Formula & Functional & Shortest film–substrate distance [Å] & Interface dipole barrier [eV] \\
\hline
Ni2Si(100) on Li3As(10-10), fit 3 & r2SCAN+rVV10 & 2.30 & 2.60 \\
C2/m TiO(20-1) on Fm-3m SrS(100) & r2SCAN+rVV10 & 2.67 & 0.111 \\
Th(100) on cubic C(100) & r2SCAN+rVV10 & 2.50 & -1.63 \\
Zr3O(0001) on AlN(11-20) & r2SCAN+rVV10 & 2.36 & 0.928 \\
Ti2C(100) on SrS(100) & r2SCAN+rVV10 & 2.53 & 1.59 \\
TmIn3(111) on SrZn2P2(0001) & r2SCAN+rVV10 & 2.78 & -0.124 \\
tetragonal ZrO2(001) on AlP(100) & r2SCAN+rVV10 & 1.77 & -1.62 \\
Zn(0001) on SrSb2O6(11-20) & r2SCAN+rVV10 & 1.92 & -0.497 \\
Cu(111) on YBO3(100) & r2SCAN+rVV10 & 2.07 & 1.75 \\
Ti3AlN(100) on hexagonal BN(0001), fit 2 & r2SCAN+rVV10 & 2.37 & 0.606 \\
Ag(110) on BeO(10-10) & r2SCAN+rVV10 & 2.45 & 0.480 \\
P4/nmm TaMoN(001) on P42/nmc ZrO2(001) & r2SCAN+rVV10 & 2.09 & -0.841 \\